Simulation summary

r²SCAN+U predicts that Mg3V5O8 (R-3m, no. 166) has a ΔE_f of -2.47 eV/atom.

DFT (r2SCAN) gives MnTaN (P4/nmm, no. 129) a ΔE_f of -0.77 eV/atom.

optB86b-vdW predicts that orpiment (arsenic(III) sulfide) has a ΔE_f of -0.16 eV/atom. In experiments on As2S3 (P21/c), the formation enthalpy is -88.7 kJ/mol (orpiment, single crystal, 298 K).

DFT (r2SCAN) gives Mg8Rh5 (Fd-3m) a ΔE_f of -0.34 eV/atom.

DFT (r2SCAN) gives Ca3Sn2Te4 (R-3m) a ΔE_f of -1.28 eV/atom.

DFT (r2SCAN) gives Pd5GaAs (P4/mmm, no. 123) a ΔE_f of -0.50 eV/atom.

DFT (r2SCAN) predicts that Zn2Be3Te5 (C2, no. 5) has a ΔE_f of -0.50 eV/atom.

optB86b-vdW gives cubic GeTe (Fm-3m) a ΔE_f of -0.09 eV/atom. As measured, GeTe (R3m) has a formation enthalpy of -33.5 kJ/mol.

DFT (r2SCAN) gives Ta5Au4C3 (P-3m1, no. 164) a ΔE_f of -0.45 eV/atom.

DFT (r2SCAN) gives Ti4N5 (P-4m2, no. 115) a ΔE_f of -1.68 eV/atom.

DFT (r2SCAN) gives Cu3Be8Si (R3m, no. 160) a ΔE_f of -0.04 eV/atom.

r²SCAN+rVV10 predicts that Sc5BiSb4 (P63/mmc, no. 194) has a ΔE_f of -1.07 eV/atom.

DFT (r2SCAN) gives Ti4Pd20AgAu11In4 (P2/m) a ΔE_f of -0.44 eV/atom.

DFT (r2SCAN) gives LiBaScS3 (Cmcm, no. 63) a ΔE_f of -2.15 eV/atom.

DFT (r2SCAN) predicts that TaAg6Al2 (I4/mmm) has a ΔE_f of -0.09 eV/atom.

r²SCAN+rVV10 predicts that Zn2SnGeN4 (Pc, no. 7) has a ΔE_f of -0.27 eV/atom.